{"compound": "h-ditungsten trinitride", "method": "r²SCAN+D3(BJ)", "density of states N(E) averaged over approximately E_F ± 0.4 eV [states/eV per atom]": 0.353}
{"compound": "SnPb3Se4", "space_group": "I4/mmm", "system": "(100) surface, film 15.2 angstroms in thickness", "method": "GGA-PBEsol", "ionization potential [eV]": 4.1}